Simulation summary

r2SCAN+rVV10 run on C2H6NaO3PSe (space group P2_1/c) finished: elastic constant (C44) = 4.6 GPa, elastic constant (C55) = 7.1 GPa, elastic constant (C66) = 12.4 GPa, elastic constant (C15) = -0.7 GPa, elastic constant (C25) = 1.8 GPa, elastic constant (C35) = 4.2 GPa
DFT-r2SCAN run on Sc5Bi3 (space group P63/mcm) finished: elastic constant (C11) = 129 GPa, elastic constant (C12) = 61.7 GPa, elastic constant (C13) = 31.2 GPa, elastic constant (C33) = 133 GPa, elastic constant (C44) = 33.0 GPa
DFT-r2SCAN run on SrCaTi2Ge2O10 (space group P21) finished: elastic constant (C46) = 30.1 GPa
DFT-r2SCAN run on La3CoSn7 (space group Amm2) finished: elastic constant (C11) = 112 GPa, elastic constant (C12) = 49.5 GPa, elastic constant (C13) = 37.8 GPa, elastic constant (C22) = 127 GPa, elastic constant (C23) = 33.9 GPa, elastic constant (C33) = 104 GPa
DFT-r2SCAN run on Sc2NiAg (space group Fm-3m) finished: elastic constant (C11) = 143 GPa, elastic constant (C12) = 81.4 GPa, elastic constant (C44) = 34.8 GPa
r2SCAN+rVV10 run on NbPdTe5 (space group Pnma) finished: elastic constant (C44) = 7.3 GPa, elastic constant (C55) = 5.5 GPa, elastic constant (C66) = 35.9 GPa
DFT-r2SCAN run on BaNbO(IO3)5 (space group Cc) finished: elastic constant (C46) = 0.0 GPa
DFT-r2SCAN run on BaRhCuZn (space group R3m) finished: elastic constant (C11) = 128 GPa, elastic constant (C12) = 57.3 GPa, elastic constant (C13) = 24.6 GPa, elastic constant (C33) = 94.7 GPa, elastic constant (C44) = 10.4 GPa, elastic constant (C14) = 0.2 GPa